We ran rev-vdW-DF2//r²SCAN+rVV10 on the reaction Ru(tmm)(CO)3 → Ru(tmm)(CO)2* + CO (Ru(tmm)(CO)3 = tricarbonyl(trimethylenemethane)ruthenium) at a full inhibitor layer of acetic acid (bound by AcOH + OH* → C2H3O2* + H2O; 3.4 per nm²) on amorphous SiO$_{2}$ film surface with an areal OH density of 4.1/nm² (slab cell with a surface area of 1.45 nm²) (remark: not checked against measurements; from a constrained structure, not a true saddle; one patch of a glass that a learned potential made; the constraint may raise the top; the slab has a lower form) and found that its transition-state energy (relative to the separated reactants) is 1.66 eV, its activation barrier (from the adsorbed state) is 2.19 eV and its shift of the transition-state energy by the inhibitor (inhibited less uninhibited surface, each at its best site) is 0.57 eV.

We ran r²SCAN+rVV10 on the reaction N-H* + MoCl5 → N-MoCl4* + HCl at a full inhibitor layer of acetic acid (bound by AcOH + NH2* → C2H3O2* + NH3; 4.3 per nm²) on amorphous Si$_{3}$N$_{4}$ with surface densities of 4.3 NH$_{2}$ and 4.3 NH per nm² (slab cell with a surface area of 1.16 nm²) (remark: not checked against measurements; a higher saddle may lie on the way; from a constrained structure, not a true saddle; its edge-sharing tetrahedra may be unusually reactive; one patch of a glass that a learned potential made; the slab has a lower form) and found that its transition-state energy (relative to the separated reactants) is -0.48 eV, its activation barrier (from the adsorbed state) is 0.38 eV and its shift of the transition-state energy by the inhibitor (inhibited less uninhibited surface, each at its best site) is 0.51 eV.

When the reaction [C4H12NSi]* + Mo(cht)(CO)3 → [C4H12NSi]Mo(cht)(CO)2* + CO (Mo(cht)(CO)3 = tricarbonyl(cycloheptatriene)molybdenum) at a full inhibitor layer of bis(dimethylamino)dimethylsilane (bound by SiMe2(NMe2)2 + H* → SiC4H12N* + C2H7N; 1.8 per nm²) on amorphous Al2O3 with 7.2 OH per nm² (1.11 nm² cell) is calculated with ωB97M-V//r²SCAN+rVV10 (remark: not checked against measurements; a spectator ligand has slipped on or left its metal; an unconfirmed saddle; one patch of a glass that a learned potential made; the slab has a lower form), the transition-state energy (relative to the separated reactants) is 0.83 eV and the activation barrier (from the adsorbed state) is 1.58 eV.

When the reaction Mo(CO)6 → Mo(CO)5* + CO* at a full inhibitor layer of (dimethylamino)trimethylsilane (bound by SiMe3(NMe2) → SiC5H14N* + ½ H2; 2.0 per nm²) on clean Mo(110) (slab cell with a surface area of 1.54 nm²) is calculated with r²SCAN+rVV10 (remark: not checked against measurements; from a constrained structure, not a true saddle; the inhibitors move aside, over an unknown barrier; the top may be a constrained point on the way into the layer), the transition-state energy (relative to the separated reactants) is 0.28 eV and the shift of the transition-state energy by the inhibitor (inhibited less uninhibited surface, each at its best site) is 5.59 eV.

When the reaction HfCl4 → HfCl3* + Cl* at a full inhibitor layer of 3-hexyne (bound by hexyne + H* → C6H11*; 2.5 per nm²) on amorphous HfO$_{2}$ film surface with an areal OH density of 6.7/nm² (slab cell with a surface area of 1.19 nm²) is calculated with rev-vdW-DF2//r²SCAN+rVV10 (remark: not checked against measurements; a lower path may exist; includes a rearrangement of the surface; one patch of a glass that a learned potential made; the top may be a constrained point on the way into the layer), the transition-state energy (relative to the separated reactants) is 0.27 eV and the shift of the transition-state energy by the inhibitor (inhibited less uninhibited surface, each at its best site) is 2.03 eV.

We ran rev-vdW-DF2//r²SCAN+rVV10 on the reaction [CHO2]* + HfCl4 → Cl* + [CHO2]HfCl3* at a full inhibitor layer of HCOOH (bound by HCOOH → CHO2* + ½ H2; 7.6 per nm²) on bare Ru(0001) (1.57 nm² cell) (remark: not checked against measurements; the top may be a constrained point on the way into the layer) and found that its transition-state energy (relative to the separated reactants) is -0.23 eV.

When the reaction [C4H9S]* + Hf(NMe2)4 → NMe2* + [C4H9S]Hf(NMe2)3 (Hf(NMe2)4 = tetrakis(dimethylamido)hafnium) at a full inhibitor layer of butanethiol (bound by BuSH → C4H9S* + ½ H2; 6.1 per nm²) on clean Cu(111) (slab cell with a surface area of 1.48 nm²) is calculated with rev-vdW-DF2//r²SCAN+rVV10 (remark: not checked against measurements; a surface atom is drawn up, over an unknown barrier; an inhibitor lifts off the surface, over an unknown barrier; includes a rearrangement of the surface; the top may be a constrained point on the way into the layer), the transition-state energy (relative to the separated reactants) is 2.49 eV.

When the reaction Si-C + NH3 → Si-NH2 + H-C of one molecule with one Si-C bond in H-free amorphous silicon oxycarbide with 9 at.% C (Si$_{42}$C$_{10}$O$_{64}$ model) (single site chosen for low TS energy, bond length: 2.05 Å, attacked Si coordination: 2 O + 2 C, leaving C coordination: 4 Si, angles to the bond at that C: 100°, 101°, 113°) is calculated with rev-vdW-DF2 on r²SCAN+rVV10 geometries (remark: barely checked against measurements; the glass is a bond-switching model; probably about 0.2 eV too low, to judge by coupled cluster on molecules), the transition-state energy (relative to the free gas and the empty glass) is 0.38 eV and the activation barrier (from the molecule's lowest state beside the bond) is 1.07 eV.

We ran r²SCAN+rVV10 on the reaction Si-CH3 + HF → Si-F + CH4 of one molecule with one Si-CH3 bond in hydrogenated amorphous SiCN with 39 atomic percent hydrogen (simulated as Si$_{36}$N$_{22}$C$_{28}$H$_{54}$) (attack on Si bonded to 2 N and 2 C, cleaving one 1.85 Å bond to C that carries 3 H and 1 Si, at 108°, 110° and 114° to that bond, site chosen for low product energy) (remark: barely checked against measurements; the glass is a bond-switching model; probably about 0.2 eV too low, to judge by coupled cluster on molecules; the highest of 2 saddles) and found that its transition-state energy (relative to the free gas and the empty glass) is 1.69 eV and its activation barrier (from the molecule's lowest state beside the bond) is 1.82 eV.

We ran r²SCAN+rVV10 on the reaction Si-Si + H2 → Si-H + H-Si of one molecule with one Si-Si bond in hydrogenated amorphous SiC with 42 atomic percent hydrogen (simulated as Si$_{40}$C$_{44}$H$_{60}$) (3 typical bonds, averaged) (remark: barely checked against measurements; the glass is a bond-switching model; probably about 0.2 eV too low, to judge by coupled cluster on molecules; at some sites a higher saddle may lie on the way; at some sites the search may have missed a lower form) and found that its transition-state energy (relative to the free gas and the empty glass) is 2.99 eV.

When the reaction Al-O + H2O → Al-OH + H-O of one molecule with one Al-O bond in amorphous-phase Al$_{3}$O$_{3}$N (one representative 1.72 Å bond, attacked Al coordinated by 3 O and 1 N, leaving O by 3 Al at 109° and 144° to that bond) is calculated with PBE0-D3(BJ) on r²SCAN+rVV10 geometries (remark: barely checked against measurements; a learned potential made the glass; other bonds change too; probably about 0.2 eV too low, to judge by coupled cluster on molecules; the search is unsure in glasses with a metal; the attacked bond doesn't fully break; includes a lasting rearrangement of the glass), the transition-state energy (relative to the free gas and the empty glass) is 1.42 eV.

We ran rev-vdW-DF2//r²SCAN+rVV10 on the reaction [CH2O]* + Mo(PhEt)2 → [CH2O]Mo(PhEt)* + PhEt (Mo(PhEt)2 = bis(ethylbenzene)molybdenum) at a full inhibitor layer of trimethoxy(propyl)silane (bound by Si(nPr)(OMe)3 → SiC5H13O2* + CH2O* + ½ H2; 2.0 per nm²) on bare W(110) (1.48 nm² cell) (remark: not checked against measurements; from a constrained structure, not a true saddle; the true top may be higher) and found that its transition-state energy (relative to the separated reactants) is 1.66 eV and its activation barrier (from the adsorbed state) is 2.43 eV.

When the reaction Hf-N + NH3 → Hf-NH2 + H-N of one molecule with one Hf-N bond in amorphous-phase Hf$_{2}$Si$_{2}$O$_{5}$N$_{2}$ (single site chosen for low TS energy, bond length: 2.06 Å, attacked Hf coordination: 3 O + 2 N, leaving N coordination: 4 Hf, angles to the bond at that N: 94°, 103°, 136°) is calculated with r²SCAN+rVV10 (remark: barely checked against measurements; a learned potential made the glass; other bonds change too; probably about 0.2 eV too low, to judge by coupled cluster on molecules; the search is unsure in glasses with a metal; the attacked bond doesn't fully break), the transition-state energy (relative to the free gas and the empty glass) is -0.01 eV and the activation barrier (from the molecule's lowest state beside the bond) is 1.46 eV.

We ran RPBE//r²SCAN+rVV10 on the reaction MoCp2H2 → MoH2(C5H5)* + C5H5* (MoCp2H2 = bis(cyclopentadienyl)dihydridomolybdenum) on bare C54-phase TiSi$_{2}$(001) (slab cell with a surface area of 1.57 nm²) (remark: r2SCAN+rVV10 missed its lab check on barriers; a higher saddle may lie on the way; other bonds change too; the slab has a lower form) and found that its transition-state energy (relative to the separated reactants) is 0.53 eV.

When the reaction Si-CH3 + HF → Si-F + CH4 of one molecule with one Si-CH3 bond in organosilicate glass (SiCOH) with two methyl groups to three Si (modelled as Si27C18O45H54) (lowest found in a search over such bonds) is calculated with rev-vdW-DF2 on r²SCAN+rVV10 geometries (remark: barely checked against measurements; the glass is a bond-switching model; probably about 0.2 eV too low, to judge by coupled cluster on molecules), the transition-state energy (relative to the free gas and the empty glass) is 1.29 eV.

We ran RPBE//r²SCAN+rVV10 on the reaction MoCl5 → MoCl4* + Cl* on bare Pt(111) (1.07 nm² cell) (remark: r2SCAN+rVV10 missed its lab check on barriers; its electronic state is in doubt) and found that its transition-state energy (relative to the separated reactants) is -0.34 eV.

We ran optB88-vdW//r²SCAN+rVV10 on the reaction O-H* + HfCl4 → O-HfCl3* + HCl at a full inhibitor layer of trimethoxy(propyl)silane (bound by Si(nPr)(OMe)3 + H* → SiC5H13O2* + CH4O; 2.0 per nm²) on amorphous TiO$_{2}$ film surface with an areal OH density of 4.1/nm² (slab cell with a surface area of 1.46 nm²) (remark: not checked against measurements; from a constrained structure, not a true saddle; one patch of a glass that a learned potential made; the top may be a constrained point on the way into the layer) and found that its transition-state energy (relative to the separated reactants) is -0.59 eV and its shift of the transition-state energy by the inhibitor (inhibited less uninhibited surface, each at its best site) is 0.79 eV.

We ran r²SCAN on r²SCAN+rVV10 geometries on the reaction Si-O + H2O → Si-OH + H-O of one molecule with one Si-O bond in amorphous SiOₓ with x = 1.75 (modelled as Si40O70) (at one 1.63 Å bond picked for a low transition state, with the attacked Si bonded to 4 O, and the leaving O to 2 Si at an angle of 137° to the bond) (remark: barely checked against measurements; the glass is a bond-switching model; probably about 0.2 eV too low, to judge by coupled cluster on molecules) and found that its transition-state energy (relative to the free gas and the empty glass) is 0.48 eV and its activation barrier (from the molecule's lowest state beside the bond) is 0.82 eV.

We ran PBE0-D3(BJ) on r²SCAN+rVV10 geometries on the reaction Si-C + HF → Si-F + H-C of one molecule with one Si-C bond in Si$_{32}$C$_{16}$O$_{48}$H$_{32}$ supercell representing OSG (SiCOH) with one CH$_{2}$ bridge per three oxygen bridges (site selected as typical, Si–C distance 1.86 Å, first shell of 2 O and 2 C for the attacked Si, 2 H and 2 Si for the leaving C, Si–C–neighbor angles 107°, 110°, 115°) (remark: barely checked against measurements; the glass is a bond-switching model; probably about 0.2 eV too low, to judge by coupled cluster on molecules) and found that its transition-state energy (relative to the free gas and the empty glass) is 1.70 eV and its activation barrier (from the molecule's lowest state beside the bond) is 2.15 eV.

We ran HSE06-D3(BJ)//r²SCAN+rVV10 on the reaction [C2H3O2]* + MoCl5 → Cl* + [C2H3O2]MoCl4* at a full inhibitor layer of acetic acid (bound by AcOH + OH* → C2H3O2* + H2O; 5.7 per nm²), less one molecule per cell, on OH-terminated wz-CoO(0001), 5.7 bridge-bonded OH per nm², a model for cobalt's native oxide (slab cell with a surface area of 1.40 nm²) (remark: not checked against measurements; from a constrained structure, not a true saddle; its electronic state is in doubt) and found that its transition-state energy (relative to the separated reactants) is -0.30 eV and its activation barrier (from the adsorbed state) is 0.47 eV.